compound	case	functional	remark	result
amorphous Si<sub>3</sub>N<sub>4</sub> with 4.3×10¹⁴ cm⁻² NH<sub>2</sub> and 4.3×10¹⁴ cm⁻² NH	Mo(CO)6 adsorbed on a full inhibitor layer of benzenethiol (bound by PhSH + NH2* → C6H5S* + NH3; 3.4 per nm²), less one molecule per cell,, cell footprint 1.16 nm²	transition-state theory on r²SCAN+rVV10	not checked against measurements; one patch of a glass that a learned potential made; the slab has a lower form; with estimated vibrations	k<sub>B</sub> T² d ln k<sub>des</sub>/dT for molecular desorption at 250 °C 0.38 eV; log10 of the pre-exponential for desorption of the adsorbed molecule without reaction, in s⁻¹, at 250 °C 16.4; log10 of the molecular desorption rate constant in s⁻¹ at 150 °C 11.9; log10 of the molecular desorption rate constant in s⁻¹ at 250 °C 12.8
bare W(110)	MoCl5 adsorbed on a full inhibitor layer of aniline (bound by aniline → C6H6N* + ½ H2; 2.0 per nm²), less one molecule per cell,, 1.48 nm² cell	transition-state theory on rev-vdW-DF2//r²SCAN+rVV10	not checked against measurements; with estimated vibrations	k<sub>B</sub> T² d ln k<sub>des</sub>/dT for molecular desorption at 400 °C 6.52 eV; log10 of the molecular desorption rate constant in s⁻¹ at 250 °C -44.2; log10 of the molecular desorption rate constant in s⁻¹ at 400 °C -30.2; log10 of the molecular desorption rate constant in s⁻¹ at 550 °C -21.3
amorphous SiO<sub>2</sub> surface bearing 4.1 OH groups per nm²	Mo(CO)6 adsorbed on a full inhibitor layer of benzotriazole (bound by benzotriazole + OH* → C6H4N3* + H2O; 2.1 per nm²), less one molecule per cell,, cell footprint 1.45 nm²	transition-state theory on optB88-vdW//r²SCAN+rVV10	not checked against measurements; one patch of a glass that a learned potential made; the reference layer relaxed to a lower form; the slab has a lower form; with estimated vibrations	k<sub>B</sub> T² d ln k<sub>des</sub>/dT for molecular desorption at 250 °C 0.66 eV; log10 of the molecular desorption rate constant in s⁻¹ at 150 °C 8.6; log10 of the molecular desorption rate constant in s⁻¹ at 250 °C 10.1; log10 of the molecular desorption rate constant in s⁻¹ at 350 °C 11.1
amorphous HfO<sub>2</sub> surface bearing 6.7 OH groups per nm²	hexamethyldisilazane adsorbed, cell footprint 1.19 nm²	transition-state theory on ωB97M-V//r²SCAN+rVV10	not checked against measurements; one patch of a glass that a learned potential made	k<sub>B</sub> T² d ln k<sub>des</sub>/dT for molecular desorption at 250 °C 1.04 eV; log10 of the molecular desorption rate constant in s⁻¹ at 150 °C 6.6; log10 of the molecular desorption rate constant in s⁻¹ at 250 °C 9.0; log10 of the molecular desorption rate constant in s⁻¹ at 350 °C 10.6; log10 of the molecular desorption rate constant in s⁻¹ at 450 °C 11.7
amorphous TiO<sub>2</sub> surface bearing 4.1 OH groups per nm²	tetrakis(dimethylamido)titanium adsorbed on a full inhibitor layer of acetic acid (bound by AcOH + OH* → C2H3O2* + H2O; 4.1 per nm²), less one molecule per cell,, cell footprint 1.46 nm²	transition-state theory on HSE06-D3(BJ)//r²SCAN+rVV10	not checked against measurements; one patch of a glass that a learned potential made; with estimated vibrations	k<sub>B</sub> T² d ln k<sub>des</sub>/dT for molecular desorption at 250 °C 0.90 eV; log10 of the molecular desorption rate constant in s⁻¹ at 150 °C 8.0; log10 of the molecular desorption rate constant in s⁻¹ at 250 °C 10.1; log10 of the molecular desorption rate constant in s⁻¹ at 350 °C 11.5
clean a-Al<sub>2</sub>O<sub>3</sub> surface	bis(ethylcyclopentadienyl)ruthenium adsorbed, cell footprint 1.11 nm²	transition-state theory on optB88-vdW//r²SCAN+rVV10	not checked against measurements; includes a rearrangement of the surface; one patch of a glass that a learned potential made	k<sub>B</sub> T² d ln k<sub>des</sub>/dT for molecular desorption at 250 °C 1.75 eV; log10 of the molecular desorption rate constant in s⁻¹ at 150 °C -2.4; log10 of the molecular desorption rate constant in s⁻¹ at 250 °C 1.6; log10 of the molecular desorption rate constant in s⁻¹ at 350 °C 4.3; log10 of the molecular desorption rate constant in s⁻¹ at 450 °C 6.2
bare Mo(110) surface	MoCl5 adsorbed on a full inhibitor layer of trimethoxy(propyl)silane (bound by Si(nPr)(OMe)3 → SiC5H13O2* + CH2O* + ½ H2; 2.0 per nm²), cell footprint 1.54 nm²	transition-state theory on rev-vdW-DF2//r²SCAN+rVV10	not checked against measurements; the adsorbed precursor is ionized, so this holds only at about one per cell; with estimated vibrations	k<sub>B</sub> T² d ln k<sub>des</sub>/dT for molecular desorption at 400 °C 1.63 eV; log10 of the molecular desorption rate constant in s⁻¹ at 250 °C 1.1; log10 of the molecular desorption rate constant in s⁻¹ at 400 °C 4.7; log10 of the molecular desorption rate constant in s⁻¹ at 550 °C 6.9
pristine (100) surface of TiN	tetrakis(dimethylamido)hafnium adsorbed on a full inhibitor layer of bis(dimethylamino)dimethylsilane (bound by SiMe2(NMe2)2 → SiC4H12N* + C2H6N*; 1.1 per nm²), cell footprint 1.78 nm²	transition-state theory on r²SCAN+rVV10	not checked against measurements; with estimated vibrations	k<sub>B</sub> T² d ln k<sub>des</sub>/dT for molecular desorption at 250 °C 0.74 eV; log10 of the pre-exponential for desorption of the adsorbed molecule without reaction, in s⁻¹, at 250 °C 19.1; log10 of the molecular desorption rate constant in s⁻¹ at 150 °C 10.2; log10 of the molecular desorption rate constant in s⁻¹ at 250 °C 11.9; log10 of the molecular desorption rate constant in s⁻¹ at 350 °C 13.1
bare Ru(0001) surface	(cyclopentadienyl)tris(dimethylamido)hafnium adsorbed on a full inhibitor layer of trichloro(propyl)silane (bound by Si(nPr)Cl3 → SiC3H7Cl* + 2 Cl*; 1.3 per nm²), less one molecule per cell,, cell footprint 1.57 nm²	transition-state theory on optB88-vdW//r²SCAN+rVV10	not checked against measurements; the inhibitors move aside, over an unknown barrier; with estimated vibrations	k<sub>B</sub> T² d ln k<sub>des</sub>/dT for molecular desorption at 250 °C 3.07 eV; log10 of the molecular desorption rate constant in s⁻¹ at 150 °C -12.7; log10 of the molecular desorption rate constant in s⁻¹ at 250 °C -5.7; log10 of the molecular desorption rate constant in s⁻¹ at 350 °C -1.0
amorphous WO<sub>3</sub> with an OH density of 4.1 nm⁻², as a model of native W oxide	MoCl5 adsorbed on a full inhibitor layer of butanethiol (bound by BuSH + OH* → C4H9S* + H2O; 4.1 per nm²), less one molecule per cell,, cell footprint 1.46 nm²	transition-state theory on optB88-vdW//r²SCAN+rVV10	not checked against measurements; one patch of a glass that a learned potential made; with estimated vibrations	k<sub>B</sub> T² d ln k<sub>des</sub>/dT for molecular desorption at 400 °C 1.45 eV; log10 of the molecular desorption rate constant in s⁻¹ at 250 °C 3.3; log10 of the molecular desorption rate constant in s⁻¹ at 400 °C 6.4; log10 of the molecular desorption rate constant in s⁻¹ at 550 °C 8.4
amorphous Ta<sub>2</sub>O<sub>5</sub> surface bearing 4.7 OH groups per nm²	MoCl5 adsorbed on a full inhibitor layer of aniline (bound by aniline + OH* → C6H6N* + H2O; 3.9 per nm²), cell footprint 1.27 nm²	transition-state theory on r²SCAN+rVV10	not checked against measurements; its electronic state is in doubt; one patch of a glass that a learned potential made; the adsorbed precursor is ionized, so this holds only at about one per cell; the slab has a lower form; with estimated vibrations	k<sub>B</sub> T² d ln k<sub>des</sub>/dT for molecular desorption at 400 °C 0.78 eV; log10 of the pre-exponential for desorption of the adsorbed molecule without reaction, in s⁻¹, at 400 °C 16.4; log10 of the molecular desorption rate constant in s⁻¹ at 250 °C 8.8; log10 of the molecular desorption rate constant in s⁻¹ at 400 °C 10.5; log10 of the molecular desorption rate constant in s⁻¹ at 550 °C 11.6